Computed values

Formula & Space group & Case & Method & Remark & Average DOS within approximately ±0.4 eV of the Fermi level [states/eV per atom] \\
\hline
CSi4 & C2/m & neutral antisite C on the Si sublattice (C_Si) (site 2 of 4), 30 atoms per supercell & r2SCAN+rVV10 & - & 0.069 \\
InSbTe3 & P-1 & Ge substituting for In, 1 in 6 & LDA & doubtful & 0.309 \\
CoNiCuAl3 & C2 & - & BLYP & - & 0.410 \\
δ′-NbN & P63/mmc & P substituting for N, 25% P & r2SCAN & - & 0.328 \\
FeTi & Pm-3m & - & PBE & - & 0.365 \\
MoPI & P6_3mc & Se atom occupying an I lattice site (Se_I), 25% Se-doped & LDA & - & 0.354 \\
Ni4Al3In & Im-3m & - & LDA (VWN) & - & 0.455 \\
Sn3GeC4 & Pm & - & rev-vdW-DF2 & - & 0.123 \\
Ta3Mo3Al2C4 & P3m1 & - & PBEsol & - & 0.426 \\
Mo & Im-3m & - & LAK & - & 0.570 \\
A15 Ti3Ir & - & Fe atom occupying an Ir lattice site (Fe_Ir), substituted fraction x = 1/8 & r2SCAN & - & 1.251 \\
HfTi3Si4 & Pm & Ge substituting for Si (site 4 of 4), 12.5% Ge & PBE & - & 0.403 \\